Computed values

[r²SCAN+D3(BJ)] RePtS2Se2 (Cm): mean Re-site bond distance (CN = 8) = 2.582 Å